Computed values

We ran r2SCAN on an In atom (bonded to 5 O at 2.00 to 2.31 Å) in low-density non-crystalline InGaZnO₄ (mass density 4.75 g/cm³) (undefected host, quenched structure no. 7) (remark: such values missed their lab check, which had only other elements; a learned potential made the glass) and found that its nuclear quadrupole interaction constant C_Q(¹¹⁵In) is 283 MHz and its EFG asymmetry parameter η is 0.82.